DFT results

P in fcc Rh: grain-boundary diffusion, Σ9 (221)[1$\bar{1}$0] symmetric tilt / DFT-r2SCAN (remark: this method missed its lab check) / migration barrier of the pair of substitutional P and a vacancy on Rh sites (along [1-10]) 0.61 eV / migration barrier of the pair of substitutional P and a vacancy on Rh sites (along [11-4]) 1.37 eV / migration barrier of the P interstitial or interstitialcy (along [1-10]) 0.77 eV